Simulation summary

Crystal & Space group & Method & Lowest Γ-point phonon frequency excluding acoustic modes (imaginary reported as negative) [1/cm] \\
\hline
tin telluride (SnTe) & Pnma, no. 62 & rVV10 & 14.06 \\